low-cristobalite SiO<sub>2</sub>(101) with 4.9 single silanol groups per square nanometre, reaction O-H* + SiMe2(NMe2)2 → O-SiMe2(NMe2)* + HNMe2 (first ligand exchange), 1.63 nm² cell by r2SCAN+rVV10 (remark: not checked against measurements; the by-product is still bonded) → reaction energy (from the separated reactants to the adsorbed products, before desorption) -0.49 eV
non-crystalline InGaZnO<sub>4</sub> formed by cooling at 270 kelvin per picosecond, Ga atom (bonded to 4 O; 2.76 Å from the defect) at interstitial H (charge -1; as H on metal; nearest metals Zn at 1.6 Å, Zn at 2.0 Å, In at 2.7 Å, Ga at 2.8 Å and Zn at 3.1 Å) by r2SCAN (remark: not checked against measurements; a learned potential made the glass; usually not the lowest form at this charge; includes a lasting rearrangement of the glass; without the cell's charged background, about 0.2 eV higher per unit of positive charge; with the core hole its sign may differ) → initial-state Ga 1s binding-energy shift (relative to its element's mean in the defect-free film) -0.54 eV, initial-state Ga 1s binding-energy shift (relative to the same atom without the defect) -0.06 eV
substitutional ruthenium on an iridium site in a-Ir<sub>45</sub>Ta<sub>55</sub>, mean over sites by RPBE on r2SCAN geometries (remark: not checked against measurements; a learned potential made the glass; only 2 sites gave a value) → substitution energy (against bulk Ru and bulk Ir) 0.49 eV
amorphous HfO2 with 6.7 OH per nm², MoCl5 adsorbed on a full inhibitor layer of (dimethylamino)trimethylsilane (bound by SiMe3(NMe2) + H* → SiC3H9* + C2H7N; 2.5 per nm²), 1.19 nm² cell by transition-state theory on rev-vdW-DF2//r2SCAN+rVV10 (remark: not checked against measurements; one patch of a glass that a learned potential made; with estimated vibrations) → Arrhenius activation energy of molecular desorption (400 °C) 0.46 eV, log10 of the rate constant of molecular desorption in s⁻¹ (250 °C) 12.1, log10 of the rate constant of molecular desorption in s⁻¹ (400 °C) 13.1
clean (0001) surface of ruthenium, reaction CH3O3S* → CH3* + O3S* at a full inhibitor layer of methanesulfonic acid (bound by MeSO3H → CH3SO3* + ½ H2; 5.7 per nm²), 1.57 nm² cell by r2SCAN+rVV10 (remark: this method missed its lab check on layers' densities and losses) → activation barrier 1.57 eV
CH3CH2CH2CH3 adsorbed on Ir(211) by optB88-vdW//rev-vdW-DF2 (remark: the same calculation in rev-vdW-DF2 missed its lab check) → adsorption energy (negative if bound) -0.76 eV, formation energy (against CH4(g) and H2(g)) 1.20 eV
capture of a free electron by vapor-phase W(CO)<sub>4</sub>(OH<sub>2</sub>) with dissociation to W(CO)<sub>4</sub>⁻ + H<sub>2</sub>O by r2SCAN-D4//ωB97X-D3(BJ) (remark: not checked against measurements) → thermochemical threshold energy at 0 K -0.98 eV
Si(100)-(2×1), with one H on each dimer atom, C atom (in C5H3F6O2; bonded to 2 C and O) of reacted hexafluoroacetylacetone (enol) (turned into C5H3F6O2 (with H from the slab, on Si)), coverage 0.85 per nm² by r2SCAN ΔSCF on r2SCAN+rVV10 geometries (remark: not checked against measurements; other products may be lower) → core-level C 1s binding-energy shift (relative to C bonded to O and 2 C in gaseous Hhfac, 1.31, 1.36 and 1.52 Å from its heavy neighbours) -2.70 eV, initial-state part of the C 1s shift (relative to C bonded to O and 2 C in gaseous Hhfac, 1.31, 1.36 and 1.52 Å from its heavy neighbours) -1.53 eV, final-state (screening) part of the C 1s shift (relative to C bonded to O and 2 C in gaseous Hhfac, 1.31, 1.36 and 1.52 Å from its heavy neighbours) -1.17 eV
a-In–Ga–Zn–O with cation ratio In:Ga:Zn = 2:1:1, In atom (with a share of the trapped electrons; neighbours O at 2.11, 2.11, 2.35 and 2.43 Å; nearest metal Ga at 2.74 Å; 2.82 Å from the defect) at interstitial H (charge -1; as a hydroxyl; nearest metals In at 2.5 Å, In at 2.7 Å, Zn at 2.7 Å, In at 2.8 Å and Ga at 3.0 Å) by r2SCAN (remark: not checked against measurements; a learned potential made the glass; metals trap two of the electrons, and in HSE06 such forms are almost never as stable as charge +1; includes a lasting rearrangement of the glass; without the cell's charged background, about 0.2 eV higher per unit of positive charge; with the core hole its sign may differ) → initial-state In 1s binding-energy shift (relative to its element's mean in the defect-free film) 0.51 eV, initial-state In 1s binding-energy shift (relative to the same atom without the defect) 0.27 eV
isolated system of one neutral germanium atom and one neutral thallium atom, lowest electronic state found, the interaction energy over the bare nuclei's repulsion by scalar-relativistic r2SCAN (remark: not checked against measurements) → screening function (0.35 Å apart) 0.0839, screening function (0.4 Å apart) 0.0661, screening function (0.45 Å apart) 0.0526, screening function (0.5 Å apart) 0.0417, screening function (0.6 Å apart) 0.0264, screening function (0.7 Å apart) 0.0175
reaction MoHCp(CO)* → MoCp(CO)* + H* on Mo(110) by harmonic transition-state theory on RPBE//rev-vdW-DF2 (remark: close to its periodic image, so may depend on the cell's size) → log10 of the backward rate constant in s⁻¹ (300 °C, per site at unit coverages) 13.1
AlCl₃ on bare tetragonal rutile TiO₂(110), non-dissociative adsorption, θ = 0.87 nm⁻² by RPBE-D3//r2SCAN+rVV10 (remark: not checked against measurements; depends on the slab's thickness) → adsorption energy (against half a free Al2Cl6 molecule) -1.44 eV
surface vacancy in fcc Cu(331), in a larger cell of 180 sites, ideal cut by RPBE (remark: not checked against measurements) → formation energy (against the bulk) 0.28 eV
gas-phase abstraction Ni(tmeda)Cl2 + CH3 → Ni(CH3N(CH3)CH2CHN(CH3)CH3)Cl2 + CH4, tmeda: tetramethylethylenediamine by r2SCAN-D4//ωB97X-D3(BJ) (remark: the same calculation in ωB97M-V missed its lab check on transition metals' reaction enthalpies; spin-contaminated) → reaction enthalpy at 298 K -92.2 kJ/mol
vacant O site with 2 neighboring Hf exchanged for 2 Al near the boundary between an amorphous HfO<sub>2</sub> film and the underlying amorphous In<sub>2</sub>O<sub>3</sub>, 0.0 Å into the amorphous HfO2 from interface 1 by HSE06 (remark: one site in one model; a lower structure may be missing; a hybrid's energy for a metal is a doubtful reference; not checked against measurements) → passivation reaction energy (negative if exothermic) exchanging atoms with fcc Al and hcp Hf (Fermi level at mid-gap of amorphous In2O3) 6.37 eV
amorphous In-Ga mixed oxide with a molar In-to-Ga ratio of 3:1, O atom (neighbours Ga at 1.86 Å (which has 3 O), In at 2.09 Å (5 O), In at 2.43 Å (6 O); 2.89 Å from the defect) at interstitial H (charge -1; as H on metal; nearest metals Ga at 1.5 Å, Ga at 3.0 Å, In at 3.0 Å, Ga at 3.1 Å and Ga at 3.2 Å) by r2SCAN (remark: not checked against measurements; a learned potential made the glass; usually not the lowest form at this charge; without the cell's charged background, about 0.2 eV higher per unit of positive charge; with the core hole its sign may differ) → initial-state O 1s binding-energy shift (relative to its element's mean in the defect-free film) -0.57 eV, initial-state O 1s binding-energy shift (relative to the same atom without the defect) -0.35 eV